Computed values

[r2SCAN+rVV10] C5H6ClN3 in P21/c: carbon 2p occupation number per atom = 2.6, DOS-weighted average of E − E_VBM over occupied C 2p states = -5.55 eV, hydrogen 1s occupation number per atom = 0.7, DOS-weighted average of E − E_VBM over occupied H 1s states = -5.90 eV, nitrogen 2p occupation number per atom = 3.6, DOS-weighted average of E − E_VBM over occupied N 2p states = -4.28 eV
[DFT-r2SCAN] Dy9Sb5O5 in P4/n: dysprosium 5d occupation number per atom = 1.8, centroid of the occupied Dy 5d PDOS (EF = 0) = -4.21 eV, antimony 5s occupation number per atom = 1.5, centroid of the occupied Sb 5s PDOS (EF = 0) = -9.99 eV, antimony 5p occupation number per atom = 3.9, centroid of the occupied Sb 5p PDOS (EF = 0) = -3.01 eV
[DFT-r2SCAN] tetragonal Ag₆GeO₄(SeO₄) in I4₁/amd: selenium 4p occupation number per atom = 1.4, centroid of the occupied Se 4p PDOS (EF = 0) = -7.33 eV, oxygen 2p occupation number per atom = 5.0, centroid of the occupied O 2p PDOS (EF = 0) = -4.20 eV
[r2SCAN+rVV10] C6H4CuNO2 in Fdd2: nitrogen 2p occupation number per atom = 3.2, DOS-weighted average of E − E_VBM over occupied N 2p states = -6.26 eV, hydrogen 1s occupation number per atom = 0.6, DOS-weighted average of E − E_VBM over occupied H 1s states = -7.25 eV, copper 3d occupation number per atom = 9.6, DOS-weighted average of E − E_VBM over occupied Cu 3d states = -1.52 eV
[r2SCAN+rVV10] Ca2In3PaTe6 in C2/m: tellurium 5s occupation number per atom = 1.7, DOS-weighted average of E − E_VBM over occupied Te 5s states = -11.01 eV, tellurium 5p occupation number per atom = 4.6, DOS-weighted average of E − E_VBM over occupied Te 5p states = -2.55 eV
[DFT-r2SCAN] monoclinic Ce₂SbS₅Br in P2₁/c: sulfur 3p occupation number per atom = 4.5, DOS-weighted average of E − E_VBM over occupied S 3p states = -3.34 eV, bromine 4p occupation number per atom = 5.4, DOS-weighted average of E − E_VBM over occupied Br 4p states = -3.31 eV
[DFT-r2SCAN] monoclinic YTa₆C₃S₆ in C2/m: yttrium 4d occupation number per atom = 1.8, tantalum 5d occupation number per atom = 3.8, carbon 2p occupation number per atom = 3.4, centroid of the occupied C 2p PDOS (EF = 0) = -5.23 eV, sulfur 3p occupation number per atom = 4.6, centroid of the occupied S 3p PDOS (EF = 0) = -4.51 eV
[DFT-r2SCAN] orthorhombic Ba₂CaIr₄Ge₄ in Cmcm: barium 5p occupation number per atom = 6.0, centroid of the occupied Ba 5p PDOS (EF = 0) = -13.57 eV, iridium 5d occupation number per atom = 8.2, centroid of the occupied Ir 5d PDOS (EF = 0) = -2.85 eV, germanium 4s occupation number per atom = 1.5, centroid of the occupied Ge 4s PDOS (EF = 0) = -9.01 eV
[DFT-r2SCAN] tetragonal SrNiRuB₂ in I4̄m2: nickel 3d occupation number per atom = 8.8, centroid of the occupied Ni 3d PDOS (EF = 0) = -2.53 eV, ruthenium 4d occupation number per atom = 7.3, centroid of the occupied Ru 4d PDOS (EF = 0) = -3.36 eV, boron 2p occupation number per atom = 2.6, centroid of the occupied B 2p PDOS (EF = 0) = -3.38 eV
[r2SCAN+rVV10] monoclinic Cs₃Pb₂PaSe₆ in C2/m: cesium 5p occupation number per atom = 6.0, DOS-weighted average of E − E_VBM over occupied Cs 5p states = -8.41 eV, lead 6s occupation number per atom = 1.9, DOS-weighted average of E − E_VBM over occupied Pb 6s states = -6.67 eV, lead 6p occupation number per atom = 1.6, protactinium 6d occupation number per atom = 2.7
[r2SCAN+rVV10] monoclinic C₁₅H₁₁I₂MnN₃ in C2/c: manganese 3d occupation number per atom = 5.3, DOS-weighted average of E − E_VBM over occupied Mn 3d states = -2.22 eV, carbon 2p occupation number per atom = 2.6, DOS-weighted average of E − E_VBM over occupied C 2p states = -5.90 eV, nitrogen 2p occupation number per atom = 3.4, DOS-weighted average of E − E_VBM over occupied N 2p states = -5.29 eV
[DFT-r2SCAN] Ti4Rh5Al in P4/mmm: titanium 3d occupation number per atom = 2.7, centroid of the occupied Ti 3d PDOS (EF = 0) = -2.65 eV, rhodium 4d occupation number per atom = 8.3, centroid of the occupied Rh 4d PDOS (EF = 0) = -3.46 eV, aluminum 3p occupation number per atom = 2.2, centroid of the occupied Al 3p PDOS (EF = 0) = -4.32 eV